DFT results

* Na4SnSe4 (P-421c), (001) surface, 10.9 Å film: LDA electron affinity 4.06 eV
* NaHF₂ (Pnnm), (001)-oriented surface, 10.3 Å film: SCAN+rVV10 electron affinity 1.17 eV